{"compound": "orthorhombic B2 K2 S5", "space_group": "Pbcn, no. 60", "method": "HSE06 hybrid DFT", "magnetization M [μB/atom]": 0.00}